Q: What does HSE06+SOC give for holes in Sr3Al3N5 in P-1, #2?
A: The Seebeck coefficient at 900 K (doping 1e+18 per cm³) is 768 μV/K, the Seebeck coefficient at 900 K (doping 1e+19 per cm³) is 569 μV/K, the Seebeck coefficient at 900 K (doping 1e+20 per cm³) is 371 μV/K and the Seebeck coefficient at 900 K (doping 1e+21 per cm³) is 172 μV/K.

Task: estimate the HSE06+SOC result for conduction electrons in CoSc7Br12 in R-3, #148 (remark: The electrons are so heavy that they may hop rather than move in bands, which the calculation assumes).
Answer: Seebeck coefficient at 900 K (doping 1e+18 per cm³) 235 μV/K, Seebeck coefficient at 900 K (doping 1e+19 per cm³) 205 μV/K, Seebeck coefficient at 900 K (doping 1e+20 per cm³) -103 μV/K and Seebeck coefficient at 900 K (doping 1e+21 per cm³) -163 μV/K

Q: What does HSE06+SOC give for holes in AgZnAlF6 in P-31c (remark: The holes are so heavy that they may hop rather than move in bands, which the calculation assumes)?
A: The Seebeck coefficient at 900 K (doping 1e+18 per cm³) is 869 μV/K, the Seebeck coefficient at 900 K (doping 1e+19 per cm³) is 670 μV/K, the Seebeck coefficient at 900 K (doping 1e+20 per cm³) is 472 μV/K and the Seebeck coefficient at 900 K (doping 1e+21 per cm³) is 272 μV/K.

Task: estimate the r²SCAN+SOC result for holes in sodium magnesium fluoride in Cmcm, #63 (remark: The holes are so heavy that they may hop rather than move in bands, which the calculation assumes).
Answer: Seebeck coefficient at 900 K (doping 1e+18 per cm³) 933 μV/K, Seebeck coefficient at 900 K (doping 1e+19 per cm³) 735 μV/K, Seebeck coefficient at 900 K (doping 1e+20 per cm³) 537 μV/K and Seebeck coefficient at 900 K (doping 1e+21 per cm³) 339 μV/K

Q: What does HSE06+SOC give for holes in Sr2Zn2O2SeS in P3m1?
A: The Seebeck coefficient at 900 K (doping 1e+18 per cm³) is 596 μV/K, the Seebeck coefficient at 900 K (doping 1e+19 per cm³) is 399 μV/K, the Seebeck coefficient at 900 K (doping 1e+20 per cm³) is 214 μV/K and the Seebeck coefficient at 900 K (doping 1e+21 per cm³) is 88 μV/K.

Q: What does r²SCAN+SOC give for conduction electrons in monocalcium aluminate in P6_3, #173?
A: The Seebeck coefficient at 900 K (doping 1e+18 per cm³) is -534 μV/K, the Seebeck coefficient at 900 K (doping 1e+19 per cm³) is -337 μV/K and the Seebeck coefficient at 900 K (doping 1e+20 per cm³) is -156 μV/K.

Q: What does r²SCAN+SOC give for conduction electrons in Mg3Sn(CO3)4 in R32, #155?
A: The Seebeck coefficient at 900 K (doping 1e+18 per cm³) is -758 μV/K, the Seebeck coefficient at 900 K (doping 1e+19 per cm³) is -559 μV/K, the Seebeck coefficient at 900 K (doping 1e+20 per cm³) is -362 μV/K and the Seebeck coefficient at 900 K (doping 1e+21 per cm³) is -171 μV/K.

Q: What does HSE06+SOC give for conduction electrons in LiNbO3-type PbZnO3?
A: The Seebeck coefficient at 900 K (doping 1e+18 per cm³) is -430 μV/K, the Seebeck coefficient at 900 K (doping 1e+19 per cm³) is -240 μV/K and the Seebeck coefficient at 900 K (doping 1e+20 per cm³) is -88 μV/K.

Q: What does r²SCAN+SOC give for holes in rhombohedral lanthanum aluminate?
A: The Seebeck coefficient at 900 K (doping 1e+18 per cm³) is 888 μV/K, the Seebeck coefficient at 900 K (doping 1e+19 per cm³) is 690 μV/K, the Seebeck coefficient at 900 K (doping 1e+20 per cm³) is 492 μV/K and the Seebeck coefficient at 900 K (doping 1e+21 per cm³) is 296 μV/K.

Task: estimate the r²SCAN+SOC result for holes in Ag6SiO4(SO4) in I4_1/amd, #141 (remark: The undoped crystal's own electrons and holes change the coefficient by 10 μV/K or more up to 10¹⁹ per cm³ at 300 K, up to 10²⁰ at 600 K and up to 10²⁰ at 900 K, and the second set's often at heavier doping and lower temperature too. Those values, of which some even have their sign reversed, hang on the gap, and on giving electrons and holes the same relaxation time. r2SCAN usually makes a gap too narrow. HSE06 gives these bands a gap of 0.90 eV).
Answer: Seebeck coefficient at 900 K (doping 1e+18 per cm³) -91 μV/K, Seebeck coefficient at 900 K (doping 1e+19 per cm³) -82 μV/K, Seebeck coefficient at 900 K (doping 1e+20 per cm³) 16 μV/K and Seebeck coefficient at 900 K (doping 1e+21 per cm³) 82 μV/K

Task: estimate the HSE06+SOC result for conduction electrons in CaB5O7F3 in Cmc2_1, #36.
Answer: Seebeck coefficient at 900 K (doping 1e+18 per cm³) -575 μV/K, Seebeck coefficient at 900 K (doping 1e+19 per cm³) -378 μV/K and Seebeck coefficient at 900 K (doping 1e+20 per cm³) -190 μV/K

Task: estimate the HSE06+SOC result for conduction electrons in Ge3Sb4O12 in I-43d, #220.
Answer: Seebeck coefficient at 900 K (doping 1e+18 per cm³) -773 μV/K, Seebeck coefficient at 900 K (doping 1e+19 per cm³) -574 μV/K, Seebeck coefficient at 900 K (doping 1e+20 per cm³) -376 μV/K and Seebeck coefficient at 900 K (doping 1e+21 per cm³) -176 μV/K